{"formula": "the reaction Al(N(CH3)2)2Cl* → Al(N(CH3)2)2* + Cl* on Al/Cu-terminated θ-CuAl2(101)", "xc": "r²SCAN+rVV10//rev-vdW-DF2", "remark": "this method puts whole depositions too far uphill", "energy change of the surface reaction, each species adsorbed on its own [eV]": 0.44}
{"formula": "a-TiO₂", "case": "reaction Ti-O + HCl → Ti-Cl + H-O of one molecule with one Ti-O bond, at one Ti–O–Ti bridge of 143° chosen for a low-energy transition state and product, scissile bond 2.08 Å, 5 O around the attacked Ti, 2 Ti around the leaving O", "xc": "rev-vdW-DF2 on r²SCAN+rVV10 geometries", "remark": "the same calculation in r2SCAN+rVV10 missed its lab check on reaction energies; a learned potential made the glass; other bonds change too; the search is unsure in glasses with a metal; the molecule falls apart with no barrier; the attacked bond doesn't fully break", "energy change on reaction, starting from the free gas and the gas-free glass (negative when favoured) [eV]": -0.36}